SiF₄ + bare TiN(111) (Ti-terminated) system, coverage 1.08 × 10¹⁴ cm⁻², molecular state
functional: r²SCAN+rVV10
remark: the slab's magnetism is unchecked; the slab's magnetism is probably much exaggerated; at best metastable, as a reacted form is lower in r2SCAN+rVV10
shortest F_ads–Ti_surf bond distance: 2.11 Å
largest change in silicon-fluorine bond length on adsorption: 0.220 Å